Crystal	System	Functional	Result
aqueous-phase [WO(O2)2(H2O)2]	distorted pentagonal bipyramidal, singlet, ligand bound by 4 O; ligand, in any protonation state: peroxide	ωB97M-V/SMD//B3LYP-D4 with no outer waters	HOMO energy -9.865 eV; LUMO energy (may be a diffuse state) 0.447 eV; continuum solvation energy -189.1 kJ/mol; dipole moment 13.81 D
aqueous-phase [Co(CO3)(H2O)4]	distorted octahedral, quartet, ligand bound by 2 O; ligand, in any protonation state: carbonate	ωB97M-V/SMD//B3LYP-D4 with no outer waters	HOMO energy -8.821 eV; LUMO energy (may be a diffuse state) 0.504 eV; continuum solvation energy -355.3 kJ/mol; dipole moment 25.47 D
[Cu(C3H3N2)2]⁻(aq)	linear, singlet, ligand bound by 2 ring N; ligand, in any protonation state: imidazole	ωB97M-V/SMD//B3LYP-D4 with no outer waters	HOMO energy -8.216 eV; LUMO energy (may be a diffuse state) 1.099 eV; continuum solvation energy -199.8 kJ/mol; dipole moment (about the center of mass) 2.13 D
[Zr(OH)5(H2O)]⁻(aq)	singlet state, distorted octahedral geometry	ωB97M-V/SMD//B3LYP-D4 with no outer waters	HOMO energy -10.049 eV; LUMO energy (may be a diffuse state) 0.699 eV; continuum solvation energy -370.1 kJ/mol; dipole moment (about the center of mass) 8.71 D
aqueous-phase [Zn(C6H4O2)(H2O)4]	octahedral, singlet, ligand bound by 2 phenolic O; ligand, in any protonation state: catecholate	ωB97M-V/SMD//B3LYP-D4 with no outer waters	HOMO energy -7.016 eV; LUMO energy (may be a diffuse state) 0.505 eV; continuum solvation energy -215.7 kJ/mol; dipole moment 16.01 D